Formula; Case; Functional; Remark; Energy of the crystal that it was cut from relative to the bulk monoclinic (P21/c) phase [meV per cation]
isolated slab with 5 metal-atom layers built from bulk P42/nmc ZrO2 in the (101) orientation; 4 oxygen per 45 Å² of each face exchanged for 2 fluorine apiece, indices for lattice parameters 3.6, 3.6 and 5.2 Å; one-shot HSE06 on r2SCAN+rVV10 orbitals and geometries; not checked against measurements; 96.6
isolated slab with 5 metal-atom layers built from bulk P42/nmc HfO2 in the (101) orientation; hkl in the 3.6 × 3.6 × 5.2 Å cell setting, 3 HCl/45 Å² adsorbed on each face; r2SCAN on r2SCAN+rVV10 geometries; not checked against measurements; 147.5
a free-standing (011) film of 8 cation layers cut from polar orthorhombic (Pca21) Hf0.5Zr0.5O2; polar axis c, Hf and Zr in alternate planes, in-plane lattice relaxed, with areas as cut, bare, faces named by its polarization as cut; one-shot HSE06 on r2SCAN+rVV10 orbitals and geometries; not checked against measurements; 66.1